DFT results

Q: What does DFT-r2SCAN give for (110) cleavage of In [I4/mmm, no. 139] (body-centred tetragonal structure, cut between atomic planes 2.28 Å apart) (remark: in r2SCAN the structure is unstable, or nearly so, even before it's strained)?
A: The rigid decohesion energy at an opening of 0.15 Å is 0.019 J m-2, the rigid decohesion energy at an opening of 0.3 Å is 0.068 J m-2, the rigid decohesion energy at an opening of 0.45 Å is 0.133 J m-2, the rigid decohesion energy at an opening of 0.6 Å is 0.205 J m-2, the rigid decohesion energy at an opening of 0.8 Å is 0.298 J m-2 and the rigid decohesion energy at an opening of 1.05 Å is 0.405 J m-2.

Q: What does DFT-r2SCAN give for cleavage on the (111) plane of SiC [F-43m] (cut between atomic planes 1.89 Å apart, with Si outermost on one side and C on the other)?
A: The rigid decohesion energy at an opening of 1.05 Å is 4.997 J m-2, the rigid decohesion energy at an opening of 1.4 Å is 6.253 J m-2, the rigid decohesion energy at an opening of 1.9 Å is 6.999 J m-2, the rigid decohesion energy at an opening of 2.6 Å is 7.339 J m-2 and the rigid decohesion energy at an opening of 3.6 Å is 7.457 J m-2.

Task: estimate the DFT-PBEsol result for decohesion at a (0001) layer of niobium atoms substituting for cobalt in Co [P63/mmc, no. 194] (Γ_Nb = 4.78 nm⁻² (1 per 4 primitive 2D cells), cell charge q = 0, cleaved between atomic planes spaced by 1.98 Å).
Answer: rigid decohesion energy at an opening of 2.2 Å 4.724 J m-2 and energy per unit area to pull the two halves far apart without relaxation 5.120 J m-2

Q: What does DFT-r2SCAN give for (100) cleavage of Nb [Im-3m, no. 229] (split where the atomic layer spacing is 1.65 Å)?
A: The rigid decohesion energy at an opening of 0.15 Å is 0.094 J m-2, the rigid decohesion energy at an opening of 0.3 Å is 0.345 J m-2, the rigid decohesion energy at an opening of 0.45 Å is 0.697 J m-2, the rigid decohesion energy at an opening of 0.6 Å is 1.104 J m-2, the rigid decohesion energy at an opening of 0.8 Å is 1.689 J m-2 and the rigid decohesion energy at an opening of 1.05 Å is 2.403 J m-2.

Q: What does DFT-r2SCAN give for (100) cleavage of TaN [Fm-3m, no. 225] (cleavage across an interplanar gap of 2.20 Å, exposing Ta and N atoms on each side) (remark: in r2SCAN the structure is unstable, or nearly so, even before it's strained; r2SCAN probably overstates the clean faces' magnetism)?
A: The rigid decohesion energy at an opening of 0.15 Å is 0.251 J m-2, the rigid decohesion energy at an opening of 0.3 Å is 0.756 J m-2, the rigid decohesion energy at an opening of 0.45 Å is 1.300 J m-2, the rigid decohesion energy at an opening of 0.6 Å is 1.758 J m-2, the rigid decohesion energy at an opening of 0.8 Å is 2.175 J m-2 and the rigid decohesion energy at an opening of 1.05 Å is 2.444 J m-2.

Q: What does DFT-r2SCAN give for (10-11) cleavage of SiO2 [P3121, no. 152] (α-quartz, corrugated cleavage surfaces interlocking by 0.76 Å, both O-terminated) (remark: the electronic state may change as the cut opens; this cut was chosen for its relaxed work, and a flat one may break fewer bonds; the indices depend on the axes' setting, which may be turned 180° about c from the usual one)?
A: The rigid decohesion energy at an opening of 0.15 Å is 0.223 J m-2, the rigid decohesion energy at an opening of 0.3 Å is 0.744 J m-2, the rigid decohesion energy at an opening of 0.45 Å is 1.400 J m-2, the rigid decohesion energy at an opening of 0.53 Å is 1.769 J m-2, the rigid decohesion energy at an opening of 0.6 Å is 2.091 J m-2 and the rigid decohesion energy at an opening of 0.8 Å is 2.976 J m-2.

Q: What does DFT-r2SCAN give for (100) cleavage of CoSi2 [Fm-3m, no. 225] (cubic fluorite, opposite faces terminated by Co and Si respectively, layer spacing 1.33 Å at the cleavage plane) (remark: r2SCAN probably overstates the clean faces' magnetism)?
A: The rigid decohesion energy at an opening of 1.4 Å is 3.467 J m-2, the rigid decohesion energy at an opening of 1.9 Å is 4.300 J m-2, the rigid decohesion energy at an opening of 2.6 Å is 4.866 J m-2, the rigid decohesion energy at an opening of 3.6 Å is 5.132 J m-2 and the energy per unit area to pull the two halves far apart without relaxation is 5.243 J m-2.

Q: What does DFT-r2SCAN give for (001) cleavage of MoSi2 [I4/mmm, no. 139] (C11b-type structure, split across a 1.33 Å interlayer gap, exposing silicon on each face)?
A: The rigid decohesion energy at an opening of 1.4 Å is 3.870 J m-2, the rigid decohesion energy at an opening of 1.9 Å is 4.498 J m-2, the rigid decohesion energy at an opening of 2.6 Å is 4.827 J m-2, the rigid decohesion energy at an opening of 3.6 Å is 4.977 J m-2 and the energy per unit area to pull the two halves far apart without relaxation is 5.027 J m-2.

Q: What does DFT-r2SCAN give for (110) cleavage of TaAl3 [I4/mmm, no. 139] (D022 structure, cut between atomic planes 1.36 Å apart, with Al outermost on one side and Ta and Al on the other)?
A: The rigid decohesion energy at an opening of 0.15 Å is 0.133 J m-2, the rigid decohesion energy at an opening of 0.3 Å is 0.457 J m-2, the rigid decohesion energy at an opening of 0.45 Å is 0.887 J m-2, the rigid decohesion energy at an opening of 0.6 Å is 1.364 J m-2, the rigid decohesion energy at an opening of 0.8 Å is 2.006 J m-2 and the rigid decohesion energy at an opening of 1.05 Å is 2.714 J m-2.

Q: What does DFT-r2SCAN give for (110) cleavage of ZnS [F-43m, no. 216] (cleavage across an interplanar gap of 1.91 Å, exposing Zn and S atoms on each side)?
A: The rigid decohesion energy at an opening of 1.05 Å is 1.151 J m-2, the rigid decohesion energy at an opening of 1.4 Å is 1.434 J m-2, the rigid decohesion energy at an opening of 1.9 Å is 1.668 J m-2, the rigid decohesion energy at an opening of 2.6 Å is 1.813 J m-2, the rigid decohesion energy at an opening of 3.6 Å is 1.875 J m-2 and the energy per unit area to pull the two halves far apart without relaxation is 1.893 J m-2.

Q: What does DFT-r2SCAN give for (310) cleavage of Cu [Fm-3m, no. 225] (split where the atomic layer spacing is 0.56 Å)?
A: The rigid decohesion energy at an opening of 0.15 Å is 0.098 J m-2, the rigid decohesion energy at an opening of 0.3 Å is 0.337 J m-2, the rigid decohesion energy at an opening of 0.45 Å is 0.648 J m-2, the rigid decohesion energy at an opening of 0.6 Å is 0.990 J m-2, the rigid decohesion energy at an opening of 0.8 Å is 1.444 J m-2 and the rigid decohesion energy at an opening of 1.05 Å is 1.963 J m-2.

Q: What does DFT-r2SCAN give for (111) cleavage of CaF2 [Fm-3m, no. 225] (C1 (fluorite) structure, split across an interplanar gap of 1.57 Å, exposing fluorine on each side)?
A: The rigid decohesion energy at an opening of 1.05 Å is 0.716 J m-2, the rigid decohesion energy at an opening of 1.4 Å is 0.839 J m-2, the rigid decohesion energy at an opening of 1.9 Å is 0.930 J m-2, the rigid decohesion energy at an opening of 2.6 Å is 0.976 J m-2, the rigid decohesion energy at an opening of 3.6 Å is 0.992 J m-2 and the energy per unit area to pull the two halves far apart without relaxation is 0.996 J m-2.

Task: estimate the DFT-r2SCAN result for (110) cleavage of Al [Fm-3m, no. 225] (split where the atomic layer spacing is 1.41 Å).
Answer: rigid decohesion energy at an opening of 1.4 Å 1.502 J m-2, rigid decohesion energy at an opening of 1.9 Å 1.831 J m-2, rigid decohesion energy at an opening of 2.6 Å 2.099 J m-2, rigid decohesion energy at an opening of 3.6 Å 2.265 J m-2 and energy per unit area to pull the two halves far apart without relaxation 2.333 J m-2

Task: estimate the DFT-r2SCAN result for (111) cleavage through a layer of interstitial H in Si [Fd-3m, no. 227] (Γ_H = 3.9 nm⁻² (1 per 2 primitive 2D cells), cell charge q = 0, cleaved between atomic planes spaced by 2.36 Å).
Answer: energy per unit area to pull the two halves far apart without relaxation 1.776 J m-2

Task: estimate the DFT-r2SCAN result for cleavage on the (100) plane of Ag [Fm-3m] (cut between atomic planes 2.05 Å apart).
Answer: rigid decohesion energy at an opening of 1.4 Å 1.381 J m-2, rigid decohesion energy at an opening of 1.9 Å 1.675 J m-2, rigid decohesion energy at an opening of 2.6 Å 1.888 J m-2, rigid decohesion energy at an opening of 3.6 Å 1.997 J m-2 and energy per unit area to pull the two halves far apart without relaxation 2.033 J m-2